Within harmonic transition-state theory on rev-vdW-DF2, the reaction AlCl3* → AlCl2* + Cl* on Al-terminated θ-CuAl2(001) precovered with 2.2 acac per nm² (1.83 nm² cell, acac: acetylacetonate) (remark: this method missed its lab check on clean surfaces' barriers; the saddle has no imaginary mode on a rigid slab; the surface itself rearranges; counts from the reactant's rearranged layer; the top may be too high, as its layer is in a higher form than the reactant's; may be too fast, as any rise to the separated fragments isn't counted) is found to have a log10(reaction probability per collision from the gas) at 300 °C, site blocking by the layer ignored of 0.0.

Within harmonic transition-state theory on RPBE//rev-vdW-DF2, H loss from SiH$_{2}$I$_{2}$* to give SiHI$_{2}$* and H* on the Si-terminated (112) facet of tetragonal-phase WSi$_{2}$ already carrying 8.0 Cl adatoms per nm² (1.24 nm² cell) (remark: the surface itself rearranges; the layer rearranges into a lower form than its reference; the layer has a lower arrangement that the search missed; counts from the reactant's rearranged layer; the top may be too high, as its layer is in a higher form than the reactant's; may include a further rebuilding of the surface; no saddle was found on the path; the reactant is unbound in this method, so this means little) is found to have a lg(k$_{fwd}$/s⁻¹) at 200 °C of -8.4, a lg(k$_{fwd}$/s⁻¹) at 300 °C of -4.5 and a lg(k$_{fwd}$/s⁻¹) at 400 °C of -1.7.